Computed values

We ran GGA-PBE on MgCuO2 (space group P-4m2, no. 115) (remark: doubtful: a missing or small moment may come from starting with too little spin, or none) and found that its magnetic moment per atom is 0.00 μB/atom. When Hf3VN4 (space group P4/mmm, no. 123) is calculated with DFT-LDA, the magnetic moment per atom is 0.02 μB/atom. We ran GGA-PBEsol on TiAl (space group P-6m2, no. 187) (1 + 1 superlattice) and found that its magnetic moment per atom is 0.04 μB/atom. We ran DFT-LDA on NiCu (space group P4/mmm) (on the lattice of IrCu) and found that its magnetic moment per atom is 0.09 μB/atom. We ran LAK on A15 V3Co (on the lattice of V3Ir) and found that its magnetic moment per atom is 0.07 μB/atom. When RhNiAg2 (space group P4/mmm, no. 123) is calculated with WC, the magnetic moment per atom is 0.25 μB/atom. When Ni2AgGe (space group Fm-3m, no. 225) (on the lattice of Ni2AgSn) is calculated with r²SCAN, the magnetic moment per atom is 0.00 μB/atom. We ran GGA-PBEsol on CsCl-type TiFe (on the lattice of TiRe) and found that its magnetic moment per atom is 0.00 μB/atom.